DFT results

With r2SCAN, we obtain for W2IrNi in Pmmm a ΔH_f of -0.09 eV per atom.